Mg(CN)2 [P-43m, no. 215] / PBE / cell volume per atom: 24.2 Å³ per atom
CsAgPtTe2 [P2/m] / r²SCAN / cell volume per atom: 33.5 Å³ per atom
BaSrGeO4 [Pnma, no. 62] / r²SCAN / cell volume per atom: 15.7 Å³ per atom
KNaFeO(PO4) [Pbcm] / r²SCAN / cell volume per atom: 15.9 Å³ per atom